{"formula": "As1 In1 Se1 Zn1", "sg": "Pca21, orthorhombic", "xc": "r2SCAN", "theoretical density [g/cc]": 5.42, "E_compound − E_competing phases [meV atom⁻¹]": 33, "cohesive energy [eV atom⁻¹]": 2.90}